DFT results

1. tetragonal SmRu₂Si₂ (space group No. 139): r²SCAN partial DOS of Sm 5d states at EF per eV and Sm atom 0.55, partial DOS of Ru 4d states at EF per eV and Ru atom 0.47, partial DOS of Si 3p states at EF per eV and Si atom 0.18